Computed values

Task: estimate the r2SCAN result for MgBaTe$_{2}$O$_{7}$ [#40] (remark: signs depend on the cell's orientation).
Answer: piezoelectric stress coefficient (e15) 0.19 C/m², piezoelectric stress coefficient (e24) -0.12 C/m², piezoelectric stress coefficient (e31) -0.28 C/m², piezoelectric stress coefficient (e32) -0.06 C/m² and piezoelectric stress coefficient (e33) 0.86 C/m²